Formula	Symmetry	Theory	Result
K-Ga-Sn compound KGaSn	P6$_{3}$/mmc	BEEF-vdW	elastic stiffness c12 19.34 GPa; elastic stiffness c13 4.46 GPa; elastic stiffness c33 27.18 GPa; elastic stiffness c44 7.90 GPa; Poisson's ratio (Voigt–Reuss–Hill average) 0.225; polycrystalline longitudinal elastic wave velocity v$_{l}$ 3.357 km s⁻¹
Ni-Co-Pd compound NiCo$_{2}$Pd	P4mm	DFT-PBEsol	elastic stiffness c12 102.0 GPa; elastic stiffness c13 180.1 GPa; elastic stiffness c33 302.3 GPa; elastic stiffness c44 138.9 GPa; maximum local spin moment 1.788 μ_B; Poisson's ratio (Voigt–Reuss–Hill average) 0.299